DFT results

With DFT-HSE06, we obtain for SiAs (C2/m) a calculated Eg (1L) of 2.40 eV.
Calculations on rhombohedral Br8Ca3Ge (R-3m) with DFT-HSE06 yield a calculated Eg (1L) of 4.25 eV.
With DFT-HSE06, we obtain for monoclinic O13P2Te4 (P21/c) a calculated Eg (1L) of 4.51 eV.
Calculations on monoclinic Br8Cu2Te (C2/m) with DFT-HSE06 yield a calculated Eg (1L) of 1.05 eV.
Calculations on monoclinic GaRhSe3 (P21/m) with DFT-HSE06 yield a calculated Eg (1L) of 1.60 eV.
Calculations on orthorhombic GeHfTe4 (Cmc21) with DFT-HSE06 yield a calculated Eg (1L) of 1.33 eV.
Calculations on triclinic PSSe3Y (P-1) with DFT-HSE06 yield a calculated Eg (1L) of 2.65 eV.
With DFT-HSE06, we obtain for C14H16CuN2O6 (P21/c) a calculated Eg (1L) of 4.17 eV.
With DFT-HSE06, we obtain for monoclinic MoO8P2 (C2/m) a calculated Eg (1L) of 2.78 eV.
With DFT-HSE06, we obtain for monoclinic O5PV (C2/m) a calculated Eg (1L) of 3.30 eV.
With r2SCAN+rVV10, we obtain for trigonal Sb2Se5Sn2 (P-3m1) a calculated Eg (1L) of 0.40 eV, a calculated minimum direct band gap of the monolayer of 0.63 eV and a calculated SOC-included band gap Eg of the monolayer of 0.34 eV.
With DFT-HSE06, we obtain for ScNbS4 (C2/m) a calculated Eg (1L) of 0.56 eV.